Simulation summary

Formula & Symmetry & System & Functional & Remark & Result \\
\hline
AlBrI2 adsorbed on the Al-terminated Al3Ti(110) surface & - & - & detailed balance with unit sticking on rev-vdW-DF2 & this method missed its lab check on binding energies & log₁₀ of the desorption rate coefficient in s⁻¹ at 200 °C -7.0; log₁₀ of the desorption rate coefficient in s⁻¹ at 300 °C -2.8; log₁₀ of the desorption rate coefficient in s⁻¹ at 400 °C 0.2 \\
amorphous InGaZnO4 (cooled at 3 K/ps) & - & O atom (bonded to 2 In and 2 Zn; 2.80 Å from the defect) at an O vacancy holding one H (charge +1; as H on metal; the missing O was bonded to 2 In and 1 Zn; nearest metals Zn at 2.1 Å, In at 2.1 Å, In at 2.1 Å, Ga at 3.0 Å and Zn at 3.5 Å) & LAK on r2SCAN geometries & such values missed their lab check; a learned potential made the glass & oxygen-17 quadrupolar coupling C_Q -2.36 MHz \\
Chevrel LiMo6Se8 & - & r2SCAN-relaxed structure & DFT-PBEsol & - & product of bulk resistivity and electron mean free path for current along a, with constant mean free path 39.6 ×10⁻¹⁶ Ω m²; product of bulk resistivity and electron mean free path for current along c, with constant mean free path 47.2 ×10⁻¹⁶ Ω m²; product of bulk resistivity and electron mean free path ρ_0λ (constant λ, conductivity averaged over directions) 41.8 ×10⁻¹⁶ Ω m² \\
Si-N cleavage reaction in silicon nitride wet etching by aqueous OH⁻ (model cluster Si(NHSiH3)(NH2)2-NHSiH3) & - & with 3 extra explicit water molecules and 1 M etchant, via an associative route & r2SCAN-D4/SMD//B3LYP-D4 & this method missed its lab check; the change with temperature is unreliable; ωB97M-V's Si-N barriers are far below those from measured etch rates & log10 k (Eyring, per bond, k in s⁻¹, 80 °C, 1 M etchant) 3.0 \\
clean Ru(0001) surface & - & C atom (in C5H16NSi2; bonded to 3 H and Si; one of 5 alike) of reacted SiMe3(NHSiMe3) (split into C5H16NSi2 (on Ru) and CH3 (on Ru)), coverage = 0.99/nm2 & r2SCAN ΔSCF on r2SCAN+rVV10 geometries & its lab check passed, but had no case like this; other products may be lower & binding energy E_b of the carbon 1s level with respect to the Fermi energy after calibration to one experimental line 283.98 eV \\
cubic BAs & F-43m & 90° partial dislocation of Shockley type, Burgers vector 1/6⟨112⟩, line along ⟨110⟩, glide plane (111), core structure: glide set, with the single-period reconstruction, dipole array with cores 16 Å apart & DFT-r2SCAN & the same calculation in HSE06 missed its lab check; the cell has little or no gap, so it may not be converged; bands overlap or are partly filled & energy of the highest occupied state above the bulk valence band maximum, taken over both cores, for a bulk band gap of 1.4 eV 0.07 eV; lowest unoccupied level relative to the bulk VBM (over both cores, bulk band gap 1.4 eV) 0.06 eV \\
adlayer of MoCp on Mo(110) & - & lateral cell area: 1.12 nm² & r2SCAN+rVV10//rev-vdW-DF2 & not checked against measurements & adlayer formation energy per adsorbate at 0.9/nm², with bulk Mo, gaseous CH4 and gaseous H2 as reference states 5.57 eV; adlayer formation energy per adsorbate at 2.7/nm², with bulk Mo, gaseous CH4 and gaseous H2 as reference states 4.92 eV; adlayer formation energy per adsorbate at 3.6/nm², with bulk Mo, gaseous CH4 and gaseous H2 as reference states 5.06 eV; adlayer formation energy per adsorbate at 4.5/nm², with bulk Mo, gaseous CH4 and gaseous H2 as reference states 5.49 eV \\
gas-phase reaction [W(OEt)5]2 → 2 W(OEt)5 & - & - & a collision-limit estimate on r2SCAN-D4//PBE0-D3(BJ) & not checked against measurements; a ground state's spin is unsure & common logarithm of an upper bound on the high-pressure-limit rate constant in s⁻¹ at 200 °C 5.2; common logarithm of an upper bound on the high-pressure-limit rate constant in s⁻¹ at 300 °C 8.1; common logarithm of an upper bound on the high-pressure-limit rate constant in s⁻¹ at 400 °C 10.0 \\
threefold-coordinated C atom with one dangling bond and three Si neighbours, near the interface between SiO2 and the polar (0001) and (000-1) faces of 4H-SiC (model no. 4) & - & 0.8 Å into the 4H-SiC from interface 2, the C face, (000-1), of 4H-SiC against SiO2, total charge 0, reaction: C• + H2 → C-H + H & HISS & one path at one site in one model; the products have a lower arrangement; the same calculation in HSE06 missed its lab check & E_a,rev 0.31 eV; reaction energy -0.11 eV \\
bixbyite In2O3 & - & copper-on-indium substitution, at the In site with 6 O neighbors (average distance 2.18 Å), spin moment 3 μB in the +1 charge state and 2 μB in the 0 charge state & HISS & the spin is unsure; such values missed their lab check & photoluminescence linewidth at 0 K for recombination of a conduction-band electron with the defect in charge state +1 0.47 eV \\
4H-SiC & P63mc & P migration by the interstitial mechanism, path: the lowest for long-range travel within one plane, charge +3 & DFT-HSE06 & a rival form or path lies close; not checked against measurements & ΔP_min, lowest principal value of the transition-state elastic dipole tensor less the orientational average of the ground-state one (P > 0 for expansion) -19.4 eV; intermediate principal component of the activation elastic dipole, saddle point minus orientation-averaged ground state (positive if it expands the crystal) -18.3 eV; maximum eigenvalue of the elastic dipole difference P_saddle − ⟨P_gs⟩, with ⟨ ⟩ the average over orientations (positive = expansive) -11.3 eV \\
Σ3 [1-10] asymmetric tilt grain boundary with (11 11 -7)/(-1 -1 17) boundary planes in fcc Al & - & - & DFT-PBEsol & not checked against measurements; a lower structure may exist & work of separation per unit area 1.85 J/m^2 \\
gas-phase dissociative electron attachment e⁻ + Sc(OMe) → Sc + OCH3⁻ & - & - & r2SCAN-D4//ωB97X-D3(BJ) & not checked against measurements & thermochemical reaction threshold ΔE(0 K) 3.21 eV \\
C on S's site in free-standing monolayer MoSSe (Janus 2H) & - & - & dielectric-dependent range-separated hybrid r2SCAN & such values missed their lab check & transition level ε(+1/0) measured from the VBM 0.15 eV; transition level ε(+1/0) measured down from the CBM 2.45 eV; vacuum-aligned ε(+1/0) -6.19 eV; transition level ε(0/-1) measured from the VBM 1.71 eV; transition level ε(0/-1) measured down from the CBM 0.88 eV; vacuum-aligned ε(0/-1) -4.62 eV \\
beta-Si3N4 (0001) surface, 6.0 NH2/nm² + 6.0 NH/nm² & - & reaction N-Hf(C5H5)(NMe2)2* + N2H4 → N-Hf(C5H5)(NMe2)(NHNH2)* + HNMe2 (co-reactant's ligand exchange; following N-H* + HfCp(NMe2)3 → N-Hf(C5H5)(NMe2)2* + HNMe2; the grafted Hf is bonded to one NH of the surface), lateral cell area of 1.50 nm² & HSE06-D3(BJ)//r2SCAN+rVV10 & r2SCAN+rVV10 missed its lab check on barriers & activation energy with respect to the adsorbed reactant 0.98 eV; ΔE_TS with reactants at infinite separation as reference 0.47 eV; E_a,rev (from adsorbed products) 0.44 eV; overall energy barrier including desorption (largest rise from any state to a later one) 0.98 eV \\
orthorhombic YPtSi & Pnma & r²SCAN geometry, b < a < c setting & DFT-HSE06 & - & average carrier speed at the Fermi level 6.82 ×10⁵ m/s \\
the gas-phase ion-pair formation e⁻ + SiH3(SH) → SiH3⁺ + SH⁻ + e⁻ & - & - & ωB97M-V//ωB97X-D3(BJ) & not checked against measurements & thermochemical reaction threshold ΔE(0 K) 9.48 eV \\
polar orthorhombic (Pca21) HfO2 & - & (111) film, biaxial in-plane strain of -2% & HSE06 on r2SCAN+rVV10 geometries & not checked against measurements & calculated band gap 6.15 eV \\
amorphous In-Zn oxide (In:Zn = 1:3) & - & O atom (bonded to 1 In and 3 Zn; 3.72 Å from the defect) at interstitial H (charge +1; as a hydroxyl; nearest metals Zn at 2.5 Å, Zn at 2.5 Å, Zn at 2.6 Å, Zn at 2.6 Å and Zn at 2.6 Å) & LAK on r2SCAN geometries & such values missed their lab check; a learned potential made the glass; includes a lasting rearrangement of the glass & oxygen-17 quadrupolar coupling C_Q -3.28 MHz \\
ferroelectric orthorhombic ZrO2 & - & phosphorus-on-oxygen substitution, 4a Wyckoff site, 3 Zr + 1 O neighbours at a mean 2.23 Å, growth conditions most favourable to the defect, Δμ_P = -0.14 eV, Δμ_O = -4.1 eV & r2SCAN with HSE06 band edges & not checked against measurements & midgap formation energy 3.59 eV \\
methylated a-SiO2 slab modeling SiOCH, bearing 2.8 Si-CH3 groups and 1.4 OH groups per nm² & - & tricarbonyl(trimethylenemethane)ruthenium adsorbed on a full inhibitor layer of (dimethylamino)dimethyl(octyl)silane (bound by SiMe2(nOct)(NMe2) + H* → SiC10H23* + C2H7N; 0.7 per nm²), slab cell with a surface area of 1.45 nm² & transition-state theory on r2SCAN+rVV10 & not checked against measurements; one patch of a glass that a learned potential made; the slab may have a lower form; with estimated vibrations & base-10 logarithm of the rate constant for desorption of the intact molecule in s⁻¹ at 150 °C 12.6 \\
electron-impact ion-pair formation from gas-phase PO2(OH) yielding PO2⁺ and OH⁻ & - & - & CCSD(T)//ωB97X-D3(BJ) & not checked against measurements & thermochemical reaction threshold ΔE(0 K) 13.45 eV \\
clean Ge(001)-(2×1) & - & reaction Si2H6(g) → Si2H5* + H* (dissociative adsorption; Si2H5 goes to the Ge atom and H to the Si atom) at the two atoms of one dimer (bare Ge and bare Si), lateral cell area of 2.56 nm² & r2SCAN+rVV10 & not checked against measurements & binding energy before reaction (negative if bound) -0.60 eV; reaction energy with the separated reactants as the zero of energy, to the product -2.13 eV \\
ionizing electron–Ni(C2H4)(CO) collision producing Ni(CO) + C2H4⁺ + 2e in the gas phase & - & - & CCSD(T)//ωB97X-D3(BJ) & not checked against measurements; some of this molecule's thresholds have a large triples correction & thermochemical reaction threshold ΔE(0 K) 12.16 eV \\